Computed values

Within GGA-PBEsol, a neutral C vacancy defect (next to 4 Mo and 2 W) in WMoC [P2$_1$2$_1$2] (24-atom cell, from the pure elements) is found to have an E$_f$ of 0.99 eV.
A neutral Si vacancy defect (6-fold site) in Ge$_3$Si$_3$N$_8$ [R$\bar{3}$m] (28-atom cell) was studied in GGA-PBE, where its calculated energy gap between occupied and unoccupied states equals 0.000 eV.
SnZnSeTe [R3m] was studied in r2SCAN meta-GGA, where its electronic density of states near the Fermi level (within about 0.4 eV) equals 0.173 states/eV per atom.
A (100) film of LaSbTe (about 9 Å thick (on the ordered crystal's own axes)) was studied in r2SCAN meta-GGA, where its calculated lowest direct band-gap energy E$_{dir}$ equals 0.329 eV.
Within SevenNet-0 (machine-learned potential), the (110) surface of Fe$_2$CoCu [Pmmm] (8.0 Å film) is found to have a surface formation energy of 1.60 J/m².
Cd substituting for Al (next to 8 Al and 4 Ga) in GaAl [Pm] (1 in 16) was studied in GGA-PBEsol (remark: doubtful), where its electronic density of states near the Fermi level (within about 0.4 eV) equals 0.338 states/eV per atom.
P at the Ge position in Ge$_2$As$_2$Te$_5$ [P$\bar{3}$m1] (1 in 8) was studied in rev-vdW-DF2, where its a-axis length equals 4.142 angstrom, its c-axis length equals 16.55 angstrom, its average distance from the dopant site to its 6 nearest neighbors equals 2.889 angstrom and its per-atom volume change ΔV/V$_0$ equals -1.028 %.
Within RPBE, Pb substituting for In in InSe [Pnnm] (1 in 16) (remark: doubtful: it includes the strain energy of another functional's geometry) is found to have a ΔE$_{sub}$ of 0.64 eV.
The (101) surface of TlSe-type InTe (5.5 Å film) was studied in GGA-PBE, where its conduction band minimum below the vacuum level equals 4.25 eV.
Within GGA-PBE, the (100) surface of Na$_2$BiSbO$_4$ [C2] (8.8 Å film) is found to have a conduction band minimum below the vacuum level of 3.76 eV.
Within GGA-PBE, the (110) surface of CrS$_2$ [I$\bar{4}$2d] (5.4 Å film) is found to have a mean NN distance of 2.303 angstrom, a height difference between the highest and lowest nuclei in the film of 2.928 angstrom and a minimum distance between any two atoms of 2.184 angstrom.
The (11$\bar{2}$0) surface of YSeH [P$\bar{6}$m2] (3.8 Å film) was studied in LAK (remark: doubtful: it includes the strain energy of another functional's geometry), where its surface formation energy equals 0.76 J/m².